DFT results

| formula | symmetry | case | method | remark | formation energy per atom [eV atom⁻¹] | measured |
|---|---|---|---|---|---|---|
| In2TeS | Fmmm | - | GGA-PBEsol | - | -0.3 | - |
| TiHfSe₄ | P2₁/m, No. 11 | P21/m atomic arrangement with 25% mixed pairs | GGA-PBE | - | -1.1 | - |
| GaRu₃ | Fm3̄m, No. 225 | - | LDA | doubtful: it includes the strain energy of another functional's geometry | 0.1 | - |
| MgI₂ | - | nanosheet | r²SCAN | doubtful: it includes the strain energy of another functional's geometry | -1.4 | - |
| NiAs-type CuSn | - | - | PW91 | - | 0.0 | - |
| OsCrW₂O₁₂ | Imm2, No. 44 | - | GGA-PBE | doubtful: it includes the strain energy of another functional's geometry | -1.6 | - |
| Fe5BSi2 | I4/mcm | - | GGA-PBE | - | -0.3 | - |
| GaInAs₂ | P3m1, No. 156 | - | GGA-PBE | - | -0.3 | - |
| westerveldite (FeAs) | - | - | GGA-PBEsol | doubtful: it includes the strain energy of another functional's geometry | -0.3 | formation enthalpy -43.51 kJ/mol (westerveldite, 298.15 K) |
| PdZnO₂ | Pmna, No. 53 | - | SevenNet-0 (machine-learned potential) | - | -0.9 | - |
| TiPtS2Se2 | P2/m | - | r²SCAN | doubtful: it includes the strain energy of another functional's geometry | -0.8 | - |
| MnFePtNi5 | Pmmm | - | LAK | doubtful: it includes the strain energy of another functional's geometry | -0.3 | - |
| Al₁₂W₂NbTa | Pmmm, No. 47 | - | LDA | doubtful: it includes the strain energy of another functional's geometry | -0.3 | - |
| Ge₂As₂Te₅ | P3̄m1, No. 164 | P3̄m1 atomic arrangement with 0% mixed pairs | vdW-DF | doubtful: it includes the strain energy of another functional's geometry | 0.1 | - |
| Sn₈Cu₅Au₃ | Pm, No. 6 | - | GGA-PBEsol | - | -0.1 | - |
| Y2Zn2MnO7 | P-421m | - | PBE+U | - | -2.6 | - |
| Na₂SiO₃ | Cmc2₁, No. 36 | - | GGA-PBE | - | -2.3 | formation enthalpy -2.6236 eV/atom (298 K) |
| Ag₅In₃O₄ | P2, No. 3 | - | PBEsol+D3(BJ) | doubtful: it includes the strain energy of another functional's geometry | -0.2 | - |
| MoWTe₄ | P6̄m2, No. 187 | - | rev-vdW-DF2 | - | -0.1 | - |
| CoRu | Pm3̄m, No. 221 | - | GGA-PBEsol | - | 0.4 | - |
| MgGeCSe | R3m, No. 160 | - | PBEsol+D3(BJ) | doubtful: it includes the strain energy of another functional's geometry | 0.4 | - |
| In₄SeS | P3m1, No. 156 | - | rev-vdW-DF2 | - | -0.3 | - |
| In₂B₃NAs₄ | R3m, No. 160 | - | PET-OMAD-S (machine-learned potential) | - | 0.2 | - |
| GeSn₃C₆ | Cm, No. 8 | - | GGA-PBE | - | 0.8 | - |